First-principles data

1. (0001) face of ruthenium with 25% of its hcp hollows filled by oxygen in a 2×2 superstructure, surface O atom (bonded to Ru, and to W of the adsorbate; 1.0 Å above the adsorbate-free surface's top heavy atom) beside reacted WCl6 (split into Cl4W (on O and Ru) and 2 × Cl (on Ru)), coverage 0.99 per nm²: r2SCAN on r2SCAN+rVV10 geometries (remark: other products may be lower) Bader charge of O (ground state) -0.86 e, Bader charge of O (with the core hole, counting its charge) -0.62 e
2. TaSi2 (P6222), O migration by the interstitial mechanism, at the highest saddle for diffusion in three dimensions, O next to 2 Si and 1 Ta: r2SCAN Bader charge of O -1.69 e, Bader volume of O 9.3 Å³
3. β-Ga2O3 (C2/m), Ti on Ga's site next to a vacancy of Ga, charge -2, on the Ga site with 4 O at 1.84 to 1.87 Å, atom: O with 3 Ga at 1.89 to 1.94 Å, 2.0 Å from the defect: r2SCAN Bader charge of O (ground state) -1.27 e, change in the Bader charge of O (from the perfect crystal) 0.04 e
4. monoclinic ZrO₂ (#14), strontium–silicon defect pair (Sr_Zr–Si_Zr), charge -2: r2SCAN Bader charge of O (one atom 2.9 Å from the defect's centre, the higher in value of 2 sorts there) -1.30 e, Bader charge of O (one atom 3.1 Å from the defect's centre) -1.29 e, Bader charge of O (one atom 3.2 Å from the defect's centre) -1.29 e, Bader charge of O (one atom 3.4 Å from the defect's centre) -1.36 e, Bader charge of O (one atom 3.5 Å from the defect's centre) -1.53 e, Bader charge of Zr (one atom 3.6 Å from the defect's centre) 2.64 e
5. bare m-HfO₂(001) surface, O atom (bonded to 2 O) of intact adsorbed O3, coverage 0.95 per nm²: r2SCAN on r2SCAN+rVV10 geometries (remark: the surface is metastable, as it has a lower form; at best metastable, as a reacted form is lower; a bond of the surface opens; less sure, as electrons probably drifted into a level that the hole pulls down) Bader charge of O (with the core hole, counting its charge) 0.06 e, adsorbate's gain of Bader electrons with the core hole (which overstates the charge transfer) 0.54
6. hydroxylated α-Al₂O₃(0001) (15.3 bridging OH/nm²), surface O atom (bonded to 2 Al, and to Sb of the adsorbate; accepting an H bond from O; 0.1 Å above the adsorbate-free surface's top heavy atom) beside the adsorbed product of the step O-H* + Sb(NMe2)3 → O-Sb(NMe2)2* + HNMe2, coverage 0.73 per nm²: r2SCAN on r2SCAN+rVV10 geometries (remark: the product may have lower forms) Bader charge of O (ground state) -1.45 e
7. pristine palladium (111) substrate, O atom (bonded to C, and to Pd of the surface) of intact adsorbed HCOOH, coverage 0.95 per nm²: r2SCAN on r2SCAN+rVV10 geometries Bader charge of O (ground state) -1.16 e, Bader charge of O (with the core hole, counting its charge) -0.72 e, adsorbate's gain of Bader electrons with the core hole (which overstates the charge transfer) 0.57
8. amorphous SiO₂ bearing 4.1 OH groups per square nanometer, O atom (in C12H28HfO4; bonded to C and Hf; O-C 1.41 Å, O-Hf 1.94 Å) of reacted Hf(OiPr)4 (split into C9H21HfO3 (on O) and C3H7O (on Si)), coverage 0.34 per nm²: r2SCAN on r2SCAN+rVV10 geometries (remark: one small patch, and a learned potential made the glass; the surface is metastable, as it has a lower form; other products may be lower) Bader charge of O (ground state) -1.24 e, Bader charge of O (with the core hole, counting its charge) -0.71 e, adsorbate's gain of Bader electrons with the core hole (which overstates the charge transfer) 0.11
9. cubic Y₂O₃ (#206), silicon–silicon defect pair (Si_Y–Si_Y), charge +2, on the Y site with 6 O at 2.25 to 2.33 Å: r2SCAN Bader charge of O (mean over 2 atoms 3.5 Å from the defect's centre, the lower in value of 2 sorts there) -1.58 e, Bader charge of O (one atom 3.5 Å from the defect's centre, the higher in value of 2 sorts there) -1.41 e, Bader charge of O (one atom 4.7 Å from the defect's centre) -1.42 e, Bader charge of Y (one atom 4.7 Å from the defect's centre) 2.20 e, Bader charge of Y (one atom 5.5 Å from the defect's centre) 2.20 e
10. rutile GeO₂ (#136), substitutional rhodium on the germanium site (Rh_Ge), charge -1: r2SCAN Bader charge of O (mean over 6 atoms 2.0 Å from the defect's centre) -1.21 e, Bader charge of Ge (mean over 2 atoms 2.9 Å from the defect's centre) 2.59 e, Bader charge of O (mean over 4 atoms 3.3 Å from the defect's centre) -1.29 e, Bader charge of Ge (mean over 3 atoms 3.4 Å from the defect's centre) 2.58 e
11. amorphous InGaZnO₄ bearing 6.9 OH groups per square nanometer, O atom (in C6H14O2Ti; bonded to C and Ti; one of 2 alike) of the adsorbed product of the step O-H* + O-Ti(OiPr)3* → (O)2Ti(OiPr)2* + iPrOH (earlier: Ti(OiPr)4 binds at O-H and loses OiPr as iPrOH), coverage 0.86 per nm²: r2SCAN on r2SCAN+rVV10 geometries (remark: one small patch, and a learned potential made the glass; the surface is metastable, as it has a lower form; the product may have lower forms) Bader charge of O (ground state) -1.17 e, Bader charge of O (with the core hole, counting its charge) -0.70 e, adsorbate's gain of Bader electrons with the core hole (which overstates the charge transfer) 0.26, range of the initial-state O 1s shifts over the like atoms (highest less lowest) 0.11 eV
12. hafnon (HfSiO₄), hydrogen–phosphorus defect pair (Hᵢ–P_Si), charge 0, atom: O with 1 P at 1.63 Å and 2 Hf at 2.12 to 2.17 Å, 1.6 Å from the defect: r2SCAN Bader charge of O (ground state) -1.41 e, change in the Bader charge of O (from the perfect crystal) 0.07 e
13. TiO₂(001) (anatase, hydroxylated, terminal OH at 4.7 nm⁻²), O atom (in C8H19O3Ti; bonded to C and Ti; one of 2 alike) of the adsorbed product of the step O-Ti(OtBu)3* + H2O → O-Ti(OH)(OtBu)2* + tBuOH (earlier: Ti(OtBu)4 binds at O-H and loses OtBu as tBuOH), coverage 0.78 per nm²: r2SCAN on r2SCAN+rVV10 geometries (remark: the real surface's full reconstruction is left out; the product may have lower forms) Bader charge of O (ground state) -1.12 e, Bader charge of O (with the core hole, counting its charge) -0.69 e, adsorbate's gain of Bader electrons with the core hole (which overstates the charge transfer) 0.25, range of the initial-state O 1s shifts over the like atoms (highest less lowest) 0.06 eV
14. MgO(100) (clean surface), surface O atom (bonded to 5 Mg, and to Cl of the adsorbate; 0.2 Å above the adsorbate-free surface's top heavy atom) beside intact adsorbed ClF3, coverage 0.71 per nm²: r2SCAN on r2SCAN+rVV10 geometries (remark: at best metastable, as a reacted form is lower; less sure, as electrons probably drifted into a level that the hole pulls down) Bader charge of O (with the core hole, counting its charge) -0.81 e
15. pristine tungsten (110) substrate, O atom (in CO; bonded to C, and to W of the surface) of the adsorbed product of the step Ni(CO)4 → Ni(CO)3* + CO*, coverage 0.88 per nm²: r2SCAN on r2SCAN+rVV10 geometries (remark: the product may have lower forms) Bader charge of O (ground state) -1.17 e, Bader charge of O (with the core hole, counting its charge) -0.77 e, adsorbate's gain of Bader electrons with the core hole (which overstates the charge transfer) 0.90
16. OH-terminated AlN(0001) with H₂O replacing OH on one in four of the top Al atoms, surface O atom (bonded to 2 H and Al; donating 2 H bonds to O; level with the adsorbate-free surface's top heavy atom; O-Al 1.79 Å) beside reacted acetic acid (split into C2H3O2 (on Al) and H (on O)), coverage 1.00 per nm²: r2SCAN on r2SCAN+rVV10 geometries (remark: the slab has an unscreened polarization field; the surface is metastable, as it has a lower form; other products may be lower) Bader charge of O (ground state) -1.48 e, Bader charge of O (with the core hole, counting its charge) -0.88 e
17. hexagonal La2O3 (P-3m1), Hf on La's site next to Sr on La's site, charge -2, on the O site with 4 La at 2.37 to 2.45 Å: r2SCAN Bader charge of O (one atom 1.3 Å from the defect's centre) -1.39 e, Bader charge of O (one atom 2.2 Å from the defect's centre) -1.38 e, Bader charge of O (one atom 2.3 Å from the defect's centre) -1.36 e, Bader charge of La (one atom 2.3 Å from the defect's centre) 2.07 e, Bader charge of O (one atom 2.7 Å from the defect's centre) -1.38 e, Bader charge of La (one atom 3.0 Å from the defect's centre) 2.07 e
18. Cu₂O(111) (clean surface), O atom (in C2F3O2; bonded to C; accepting an H bond from O) of reacted CF3COOH (split into C2F3O2 (on Cu) and H (on O)), coverage 0.81 per nm²: r2SCAN on r2SCAN+rVV10 geometries (remark: another termination may be more stable; the surface is metastable, as it has a lower form; includes a rearrangement of the slab; other products may be lower) Bader charge of O (ground state) -1.20 e
19. rhombohedral perovskite AlLaO₃, nitrogen–hafnium defect pair (N_O–Hf_Al), charge +2: r2SCAN Bader charge of O (one atom 2.2 Å from the defect's centre) -1.44 e, Bader charge of O (mean over 2 atoms 2.3 Å from the defect's centre) -1.45 e, Bader charge of O (one atom 2.4 Å from the defect's centre) -1.45 e, Bader charge of O (one atom 2.5 Å from the defect's centre) -1.03 e, Bader charge of La (mean over 2 atoms 2.8 Å from the defect's centre) 2.12 e, Bader charge of Al (one atom 2.8 Å from the defect's centre) 2.50 e
20. pristine copper (111) substrate, O atom (bonded to C and Hf; one of 2 alike) of intact adsorbed Hf(OtBu)4, coverage 0.67 per nm²: r2SCAN on r2SCAN+rVV10 geometries Bader charge of O (ground state) -1.22 e, Bader charge of O (with the core hole, counting its charge) -0.72 e, adsorbate's gain of Bader electrons with the core hole (which overstates the charge transfer) 0.50
21. hydroxylated (111)-oriented slab of bixbyite In₂O₃ with 3.4 bridged OH groups per nm², surface O atom (bonded to H and In, and to Al of the adsorbate; 0.8 Å above the adsorbate-free surface's top heavy atom) beside the adsorbed product of the step O-H* + AlCl3 → O-AlCl2* + HCl, coverage 0.56 per nm²: r2SCAN on r2SCAN+rVV10 geometries (remark: the product may have lower forms) Bader charge of O (ground state) -1.43 e, Bader charge of O (with the core hole, counting its charge) -0.86 e
22. wurtzite BeO, hydrogen–lithium defect pair (Hᵢ–Li_Be), charge 0, atom: O with 1 H at 0.97 Å and 3 Be at 1.69 Å, 1.0 Å from the defect: r2SCAN Bader charge of O (ground state) -1.54 e, change in the Bader charge of O (from the perfect crystal) 0.18 e
23. bare CoSi2(111), ending in a Si-Co-Si trilayer, O atom (bonded to C; one of 7 alike) of intact adsorbed Co2(CO)8, coverage 0.91 per nm²: r2SCAN on r2SCAN+rVV10 geometries (remark: at best metastable, as a reacted form is lower) Bader charge of O (ground state) -1.14 e, range of the initial-state O 1s shifts over the like atoms (highest less lowest) 0.21 eV
24. cubic AlSb (#216), O on Sb's site at the intrinsic stacking fault on (111), charge +1: r2SCAN (VASP) Bader charge of O (on the site nearest the fault plane) -1.7 e, shortest O-Al distance (on the site nearest the fault plane) 1.931 Å, displacement of O off its site (on the site nearest the fault plane) 0.75 Å, Bader charge of O (far from the fault) -1.7 e, shortest O-Al distance (far from the fault) 1.933 Å, displacement of O off its site (far from the fault) 0.71 Å
25. bare Al(111), O atom (bonded to C, and to Al of the surface) of intact adsorbed hexafluoroacetylacetone (enol), coverage 0.91 per nm²: r2SCAN on r2SCAN+rVV10 geometries Bader charge of O (ground state) -1.40 e, Bader charge of O (with the core hole, counting its charge) -0.83 e, adsorbate's gain of Bader electrons with the core hole (which overstates the charge transfer) 0.38